Computed values

compound & space group & case & theory & remark & result \\
\hline
zinc lead phosphide ZnPbP₂ & I-42d & (001)-plane biaxial strain: +1% & DFT (LDA) & - & lowest Γ-point phonon frequency excluding acoustic modes (imaginary reported as negative) 64.90 cm-1 \\
MoPtAl₂ intermetallic & P4/mmm & - & PET-MAD-S 1.6 (machine-learned potential) & doubtful: it relaxed to a cell whose proportions differ from the given one's by over 8%; without LO-TO splitting & ω_max(Γ) 376 cm-1 \\
rubidium yttrium scandium selenide Rb₂YScSe₄ & P2/m & uniaxial strain ε = +2.4% along [001] & DFT-PBEsol & - & strain energy Es 3.073 meV/atom; uniaxial stress (+ tensile, − compressive) 1.435 GPa \\
molybdenum cobalt silicide Mo₄CoSi & I422 & - & DFT-PBEsol & - & D(E) averaged from about 0.2 eV below to about 0.2 eV above EF 0.980 states/eV per atom; Hill-averaged shear modulus GH 113.0 GPa; modulus of elasticity (Hill average) 297.8 GPa; elastic constant C11 411.4 GPa; elastic constant C12 202.0 GPa; elastic constant C13 213.1 GPa \\
ordered In₀.₅Ga₀.₅As₀.₂₅P₀.₇₅ & Pm & - & DFT-r2SCAN & - & highest Γ-point phonon frequency of the simulation cell 363.2 cm-1 \\
ordered BaGa₂Te₀.₅Se₃.₅ & Pm & - & DFT-HSE06 & - & mass density 4.819 g/cm³; average nearest-neighbor distance 2.566 angstrom; lattice parameter along the a axis 6.367 angstrom; lattice parameter b 11.59 angstrom; lattice constant c 6.547 angstrom; conventional-cell β 118.4 ° \\
Pt2 S3 Se3 Ti1 & P3m1 & - & r2SCAN+D3(BJ) & - & lattice parameter along the a axis 3.581 angstrom; lattice constant c 16.66 angstrom; mass density 6.918 g/cm³; average nearest-neighbor distance 2.447 angstrom; distance from sulfur to the closest atom in its first coordination shell 2.406 angstrom; longest center-to-vertex distance in the S coordination polyhedron 2.434 angstrom \\
Au1 C2 Nb4 Si1 & P-6m2 & - & DFT-PBEsol & - & D(E) averaged from about 0.2 eV below to about 0.2 eV above EF 0.537 states/eV per atom; Hill-averaged shear modulus GH 86.37 GPa; modulus of elasticity (Hill average) 228.7 GPa; elastic constant C11 311.4 GPa; elastic constant C12 144.4 GPa; elastic constant C13 181.6 GPa \\
C1 N1 Sc4 & P2/m & - & DFT (LDA) & doubtful: it includes the strain energy of another functional's geometry & heat of formation -1.0 eV/atom \\
Ga₂Se₃ (gallium(III) selenide) & I4₁md & (001)-plane biaxial strain: +1.2% & DFT (LDA) & - & strain energy Es 1.814 meV/atom; average in-plane normal stress (+ tensile, − compressive) 0.871 GPa \\
Ge1 S1 Sc2 & I-42d & - & DFT-HSE06 & - & mean atomic volume 27 Å3/atom \\
lanthanum lutetium oxide La₃LuO₆ & P3m1 & - & r2SCAN-L & - & theoretical lowest direct bandgap 4.077 eV \\